{"formula": "(111) surface of iridium carrying 3.9 Br per nm² on the terrace", "case": "etch step *IrBr + *Br → IrBr2(g) (the Ir is an adatom, and takes Br from the terrace), 1.02 nm² cell", "xc": "r²SCAN+rVV10", "remark": "not checked against measurements", "reaction energy excluding product desorption [eV]": -0.10}
{"formula": "amorphous Si3N4 with 4.3 NH2 and 4.3 NH per nm²", "case": "reaction NH2* + OctPO3H2 → C8H18O3P* + NH3 (OctPO3H2 = octylphosphonic acid), 2.33 nm² cell", "xc": "rev-vdW-DF2//r²SCAN+rVV10", "remark": "not checked against measurements; its edge-sharing tetrahedra may be unusually reactive; one patch of a glass that a learned potential made; other bonds change too; the slab has a lower form", "adsorbed-product state energy with respect to the isolated reactants [eV]": -1.93, "E(separated products) − E(separated reactants) [eV]": -1.15, "desorption energy of the gaseous by-product [eV]": 0.77}
{"formula": "the reaction CCCHCHCHCHCHO* + O* → CCCHCHCHCHCO* + OH* on Cu(111)", "xc": "optB88-vdW//rev-vdW-DF2", "remark": "not checked against measurements", "reaction energy E_rxn, non-interacting separate adsorbates [eV]": -0.08}
{"formula": "H2O* + Cl* → HCl* + OH* on Si-terminated tetragonal MoSi2(112)", "xc": "RPBE//rev-vdW-DF2", "remark": "not checked against measurements", "reaction energy E_rxn, non-interacting separate adsorbates [eV]": 0.31}
{"formula": "CHCO(a) → CHC(a) + O(a) on the Ni(111) facet", "xc": "rev-vdW-DF2", "remark": "not checked against measurements", "reaction energy E_rxn, non-interacting separate adsorbates [eV]": -0.09}
{"formula": "NH3* dissociation to NH2* + H* on CH2CHCH2/Mo(110) with 2.7 CH2CHCH2 species/nm²", "case": "1.12 nm² cell", "xc": "optB88-vdW//rev-vdW-DF2", "remark": "not checked against measurements", "reaction energy E_rxn, non-interacting separate adsorbates [eV]": -0.96}
{"formula": "RuOF2(a) → RuOF(a) + F(a) on the Ru(0001) facet", "xc": "rev-vdW-DF2", "remark": "this method puts whole depositions too far uphill", "reaction energy E_rxn, non-interacting separate adsorbates [eV]": -0.18}
{"formula": "decomposition of chemisorbed or physisorbed CH3CHCH2 to surface-bound CH2CHCH2 and H on Al/Ni-terminated NiAl(110)", "xc": "optB88-vdW//rev-vdW-DF2", "remark": "not checked against measurements", "reaction energy E_rxn, non-interacting separate adsorbates [eV]": 0.21}
{"formula": "the reaction Co(CH2CHCH2)(CO)2* → Co(CH2CHCH2)(CO)* + CO* on Co/Si-terminated CoSi(100)", "xc": "rev-vdW-DF2", "remark": "this method puts whole depositions too far uphill", "reaction energy E_rxn, non-interacting separate adsorbates [eV]": -0.62}
{"formula": "otherwise hydrogen-terminated Si(001) 2x1 surface", "case": "reaction H* + Cl* → HCl(g) (recombinative desorption) at neighbouring atoms of two dimers in one row (Si-H and Ge-Cl), 2.36 nm² cell", "xc": "RPBE//r²SCAN+rVV10", "remark": "not checked against measurements", "overall reaction energy, products separated [eV]": 2.26, "surface reaction energy excluding product desorption [eV]": 2.37, "desorption energy of the gaseous product [eV]": -0.11}
{"formula": "Si(100)-(2×1) surface with every surface dimer terminated by one H per atom", "case": "etch step H(g) → H (on its neighbour Si), with the surface's Si-Si parted (the first reaction of H• near the Si-Si dimer bond of (*O)(*Si)(*SiH)SiH; O inserted in one of its back bonds), 1.18 nm² cell", "xc": "rev-vdW-DF2//r²SCAN+rVV10", "remark": "not checked against measurements", "energy of reaction, separated reactants to product [eV]": -1.06}
{"formula": "reaction Hdmap* → dmap* + H* on Si-terminated NiSi2(111)", "case": "Hdmap: 1-dimethylamino-2-propanol, dmap: 1-dimethylamino-2-propoxide", "xc": "RPBE//rev-vdW-DF2", "remark": "not checked against measurements", "reaction energy E_rxn, non-interacting separate adsorbates [eV]": -0.86}
{"formula": "otherwise clean Ge(001)-2×1", "case": "reaction SiH2Cl* → SiH2* + Cl* (decomposition of an adsorbed fragment; the group's Cl moves to a surface Ge atom that is bonded to its site, and its Si atom bonds to a surface Ge atom that is bonded to its site) at neighbouring atoms of two dimers in one row (Ge-SiH2Cl and Ge-Cl), 2.56 nm² cell", "xc": "HSE06-D3(BJ)//r²SCAN+rVV10", "remark": "not checked against measurements", "energy of reaction [eV]": 0.23, "reaction energy to the product, at the best site found [eV]": 0.09}
{"formula": "methylated amorphous SiO2 with 2.8 × 10¹⁴ Si-CH3/cm² and 1.4 × 10¹⁴ OH/cm² (SiOCH model)", "case": "reaction O-H* + SnCl4 → O-SnCl3* + HCl, 1.45 nm² cell", "xc": "ωB97M-V//r²SCAN+rVV10", "remark": "not checked against measurements; one patch of a glass that a learned potential made; the slab may have a lower form", "adsorbed-product state energy with respect to the isolated reactants [eV]": -0.07, "E(separated products) − E(separated reactants) [eV]": 0.24, "desorption energy of the gaseous by-product [eV]": 0.31}
{"formula": "pristine Pt(111)", "case": "reaction HfCl4 → HfCl3* + Cl* at a full inhibitor layer of (dimethylamino)trimethylsilane (bound by SiMe3(NMe2) → SiC5H14N* + ½ H2; 1.8 per nm²), 1.67 nm² cell", "xc": "optB88-vdW//r²SCAN+rVV10", "remark": "not checked against measurements; the inhibitors move aside, over an unknown barrier", "adsorbed-product state energy with respect to the isolated reactants [eV]": -0.99}
{"formula": "the reaction CH2CHCH* → CHCHCH* + H* on Co/Si-terminated CoSi2(110)", "xc": "RPBE//rev-vdW-DF2", "remark": "not checked against measurements", "reaction energy E_rxn, non-interacting separate adsorbates [eV]": -0.28}